complex of 3-fold coordinated O with neighboring Sn and Ti in HfO2 for Δμ(O) = −3 eV / VASP (PBEsol, Makov-Payne) (remark: Fermi level 2 eV below the conduction edge) / energy cost of forming the defect: 0.728 eV